Computed values

* Sr2ScCrO5 [Ima2]: r2SCAN magnetic moment per atom 0.3 μ_B/atom
* MnTe [Fm3̄m], +1.5% biaxial strain in the (111) plane, other dimensions held: RPBE (remark: not the ground state) magnetic moment per atom 2.4 μ_B/atom
* MnFeBi [P6̄2m]: PBEsol magnetic moment per atom 1.6 μ_B/atom
* Zr₁₁VO₂₄ [Pmm2], +1% biaxial strain in the (001) plane: PBE magnetic moment per atom 0.0 μ_B/atom
* Fe2Ni5 [C2/m], +4.5% biaxial strain in the (001) plane, other dimensions held: PBEsol magnetic moment per atom 1.2 μ_B/atom
* NiFeOS [R3m]: PBEsol (remark: doubtful) magnetic moment per atom 0.6 μ_B/atom
* PtNi [R3̄m]: BLYP magnetic moment per atom 0.5 μ_B/atom [measured: PtNi (disordered, Fm-3m): saturation moment per atom = 0.25 μB (disordered, vibrating sample magnetometer)]
* LiNiSnO₄ [Imma]: PBE+U magnetic moment per atom 0.1 μ_B/atom
* La₂CoTiO₆ [Fm3̄m]: rev-vdW-DF2+U magnetic moment per atom 0.1 μ_B/atom
* Mn₃GaN [Pm3̄m]: SCAN magnetic moment per atom 1.9 μ_B/atom
* MgTi₂O₄ [Fd3̄m], +2% biaxial strain in the (001) plane: PBEsol magnetic moment per atom 0.0 μ_B/atom
* rhodochrosite (MnCO₃), spins alternating (10-10) planes: PBE magnetic moment per atom 0.0 μ_B/atom
* Cr₃Hf₂ZrN₆ [Amm2], at 4 GPa: WC magnetic moment per atom 0.6 μ_B/atom
* LaCeO₃ [P3m1], +2.4% biaxial strain in the (0001) plane: PBEsol+D3(BJ) magnetic moment per atom 0.2 μ_B/atom
* MnFeAl2Sn2 [P-4m2], -2.4% biaxial strain in the (001) plane: LDA magnetic moment per atom 0.4 μ_B/atom
* Fe₆GaSn [P4/mmm], at 10 GPa: PBE magnetic moment per atom 1.7 μ_B/atom